First-principles data

Task: estimate the HSE06 on r²SCAN geometries result for a Zn atom (neighbours O at 1.97, 1.97, 1.98 and 2.01 Å; nearest metal Zn at 2.84 Å; 2.41 Å from the defect) at interstitial H (charge +1; as a hydroxyl; nearest metals Zn at 2.4 Å, In at 2.5 Å, In at 2.6 Å, In at 2.7 Å and In at 3.0 Å) in amorphous In-Ga-Zn oxide (In:Ga:Zn = 5:1:6) (remark: such values missed their lab check; a learned potential made the glass; the structure isn't a minimum in HSE06).
Answer: ⁶⁷Zn quadrupole coupling constant (C_Q) 31.0 MHz and η_Q 0.24

Task: estimate the PBE0-D3(BJ)//ωB97X-D3(BJ) result for the gas-phase dissociation NbF4(OtBu) → NbF3(OtBu) + F (remark: not checked against measurements).
Answer: BDE(0 K) 5.29 eV

Q: What does TASK on r²SCAN geometries give for F-43m BP with [C_P] = 2.7×10²¹ cm⁻³ (6.25% of P sites) (periodic array of neutral dopants, at the undoped r2SCAN lattice, no spin-orbit coupling) (remark: not checked against measurements)?
A: The p/N_A is 1.

Q: What does HSE give for the Fᵢ-Al_Si complex in alpha-quartz SiO₂ (net spin 1 μB at charge -1 and 0 μB at charge -2) (remark: it has rearranged away from the named sites; the pair isn't bound at some charges; such values missed their lab check)?
A: The 0 K emission peak width (FWHM) for capture of a CBM electron by the -1 charge state is 0.86 eV and the FWHM at 0 K of the luminescence from hole capture by a centre of charge -2 is 0.60 eV.

Q: What does ωB97M-V/SMD//B3LYP-D4 give for third intermediate, OH⁻(aq) cleavage of Si-N in Si(NH₂)₂(OH)-NHSiH₃ (Si₃N₄ cluster) (4 further explicit waters, etchant at 1 mol/L, associative path; at this point: adduct)?
A: The Si-N Wiberg bond order (bond to the leaving group) is 0.40, the IAO partial charge of the central Si is 1.77 e and the intrinsic atomic orbital (IAO) charge of the departing nitrogen is -0.96 e.

Q: What does r²SCAN on HSE06 geometries give for the Hᵢ-Hf_Al complex in θ-Al₂O₃ (C2/m, No. 12) (charge +1, spin 1/2, on the Al site with 6 O at a mean 1.93 Å, about Cs symmetry, nucleus: Al with 6 O at 1.82 to 2.02 Å, 4.09 Å from the atom with the most spin, mean of 2 alike) (remark: this charge is never the stable one)?
A: The quadrupole coupling constant C_Q(²⁷Al) is -4.36 MHz and the N↑ − N↓ in the atom's Voronoi cell is 0.009 electrons.

Task: estimate the harmonic transition-state theory on r²SCAN+rVV10//rev-vdW-DF2 result for the reaction Mo(PhEt)2* → Mo(PhEt)* + PhEt* on Mo(321) precovered with 0.6 PhEt per nm² (1.67 nm² cell, PhEt: ethylbenzene) (remark: the same calculation in rev-vdW-DF2 missed its lab check on clean surfaces' barriers; any barrier to entering the layer is left out; may be too fast, as any rise to the separated fragments isn't counted).
Answer: log10(s_r) at 300 °C, with s_r the reactive sticking coefficient without blocking by the layer 0.0

Task: estimate the r²SCAN result for Al on Hf's site next to Si on Hf's site in HfZrO4 (Pc) (polar orthorhombic phase, Hf and Zr in alternate (001) planes, charge -1) (remark: such values missed their lab check).
Answer: initial-state O 1s BE shift vs. pristine bulk (one atom at 2.8 Å from the defect center, highest-valued of 3 distinct environments there) 0.16 eV, initial-state ΔBE(O 1s) vs. defect-free crystal (single atom at r = 3.2 Å from defect center) -0.38 eV, initial-state ΔBE(O 1s) vs. defect-free crystal (single atom at r = 3.4 Å from defect center) -0.16 eV, initial-state ΔBE(O 1s) vs. defect-free crystal (single atom at r = 3.5 Å from defect center) -0.55 eV, initial-state ΔBE(O 1s) vs. defect-free crystal (single atom at r = 4.4 Å from defect center) -0.73 eV and initial-state ΔBE(O 1s) vs. defect-free crystal (single atom at r = 4.8 Å from defect center) -0.67 eV

Task: estimate the rev-vdW-DF2 on r²SCAN+rVV10 geometries result for the reaction Al-O + H2S → Al-SH + H-O of one molecule with one Al-O bond in LaAlO₃ in the amorphous state (at one 1.73 Å bond picked for a low transition state, with the attacked Al bonded to 4 O, and the leaving O to 2 Al and 1 La at angles of 114° and 138° to the bond) (remark: barely checked against measurements; a learned potential made the glass; other bonds change too; probably about 0.2 eV too low, to judge by coupled cluster on molecules; the search is unsure in glasses with a metal; the attacked bond doesn't fully break).
Answer: ΔE‡ relative to the molecule's lowest minimum beside the bond 0.06 eV

Task: estimate the r²SCAN result for the point defect Cr_La in hexagonal La₂O₃ (P-3m1, No. 164) (net spin 2 μB at charge +1 and 3 μB at charge 0) (remark: such energies were too low in their lab check).
Answer: vertical PL energy, conduction band electron captured by the defect at q = +1 0.39 eV and vertical photoionisation energy for electron release from charge state 0 3.19 eV

Q: What does HSE06 on r²SCAN geometries give for a Ga atom (bonded to 4 O at 1.79 to 1.90 Å) in amorphous Ga-Zn oxide (Ga:Zn = 1:2) (defect-free, quenched sample 6) (remark: such values missed their lab check; a learned potential made the glass)?
A: The ⁷¹Ga quadrupole coupling C_Q (eQV_zz/h) is -20.6 MHz.

Task: estimate the HSE result for the point defect Zn_C in C (Fd-3m, No. 227) (charge 0, spin 1, about C2v symmetry, nucleus: C with 4 C at 1.54 to 1.55 Å, 2.53 Å from the atom with the most spin, mean of 2 alike).
Answer: smallest-magnitude principal value of the ¹³C hyperfine tensor 2.24 MHz, principal ¹³C hyperfine coupling constant of intermediate magnitude 3.56 MHz, principal ¹³C hyperfine coupling constant of largest magnitude 4.13 MHz and core-polarization contribution to the ¹³C isotropic hyperfine coupling constant -0.84 MHz